Formula & Space group & System & Method & Alloy mixing energy E_mix [meV atom⁻¹] & Regular solution parameter Ω [eV per shared site] & net spin magnetic moment per atom [μ_B/atom] & Calculated density [g/cm^3] & Excess volume over the linear Vegard interpolation between end members [%] \\
\hline
ScSi1−xGax (x = 0.267) & Cmcm & disordered solid solution & r²SCAN & -7.0 & -0.072 & 0.00 & 3.76 & 0.0 \\